First-principles data

With optB88-vdW, we obtain for Mg3Y2La (P4/mmm) (remark: doubtful: it includes the strain energy of another functional's geometry) a formation energy from the elements of -0.10 eV per atom.
Calculations on cubic Mg2AuAg (No. 225) (initial space group: Fm-3m) with LAK yield a formation energy from the elements of -0.34 eV per atom.
Calculations on rhombohedral PbB2SnO6 (No. 148) with DFT (LDA) (remark: doubtful: it includes the strain energy of another functional's geometry) yield a formation energy from the elements of -2.30 eV per atom.
Calculations on rhombohedral Ca2Pd3Ga (No. 166) with DFT (r2SCAN) yield a formation energy from the elements of -0.81 eV per atom.
With DFT (r2SCAN), we obtain for monoclinic Sn4CO (No. 10) a formation energy from the elements of 0.22 eV per atom.
With DFT (PBEsol), we obtain for trigonal La2CN2O2 (No. 164) a formation energy from the elements of -2.19 eV per atom.
Calculations on NaAgGa2O4 (R-3m) (2 + 2 superlattice) with DFT (PBEsol) yield a formation energy from the elements of -1.47 eV per atom.
Calculations on CsZn2BO3Cl2 (R32) with DFT (PBEsol) yield a formation energy from the elements of -1.89 eV per atom.